DFT results

Compound & Space group & Theory & Result \\
\hline
Cs4KAg3F12 & I4/mmm & r²SCAN & hole mass (in the ab plane) 1.6 m_e; hole mass (along c) 9.6 m_e \\
CsAgSeBr6 & P312 & r²SCAN+rVV10 & hole mass (in the ab plane) 6.9 m_e; hole mass (along c) 29 m_e \\
Ca2GaIrO6 & P2_1/c & r²SCAN & hole mass (at 17° from the normal to the bc plane) 7.2 m_e; hole mass (at 17° from c) 13 m_e; hole mass (along b) 19 m_e \\
Rb3MgCd2F9 & P-3m1 & r²SCAN & hole mass (in the ab plane) 4.8 m_e; hole mass (along c) 7.9 m_e \\
Sn4GeS6 & Cc & r²SCAN+rVV10 & hole mass (along a) 0.83 m_e; hole mass (along b) 4.5 m_e; hole mass (normal to the ab plane) 5.0 m_e \\
C4H6NO5Rh & P2_1/c & r²SCAN+rVV10 & hole mass (at 2° from [101]) 1.5 m_e \\
TlAgTcCl6 & P-31c & r²SCAN+rVV10 & hole mass (in the ab plane) 4.5 m_e; hole mass (along c) 4.2 m_e \\
CsS2 & I-42d & r²SCAN+rVV10 & hole mass (in the ab plane) 8.3 m_e; hole mass (along c) 2.4 m_e \\
C12H11Br2HgN3O2 & P-1 & r²SCAN+rVV10 & hole mass (at 12° from b) 18 m_e; hole mass (at 29° from the normal to the bc plane) 26 m_e \\
Rb3AcPu2Te6 & C2/m & r²SCAN+rVV10 & hole mass (at 6° from a) 0.24 m_e; hole mass (along b) 0.80 m_e; hole mass (at 6° from the normal to the ab plane) 2.6 m_e \\
Na5RhO4 & C2/m & r²SCAN & hole mass (along b) 8.6 m_e; hole mass (at 3° from c) 15 m_e; hole mass (at 3° from the normal to the bc plane) 32 m_e \\
Lu2FeTiO6 & P-1 & r²SCAN+U & hole mass (along [110]) 6.8 m_e \\